Tl substituting for In in Sr3In2P4 (Pnnm) (25% Tl) was studied in GLLB-SC, where its calculated widest gap in the density of states around E_F equals 1.212 eV and its calculated E_LUMO − E_HOMO equals 1.212 eV.
Within HSE06+D3(BJ), a nanosheet of SbTeCl is found to have a calculated widest gap in the density of states around E_F of 2.135 eV and a calculated E_LUMO − E_HOMO of 2.135 eV.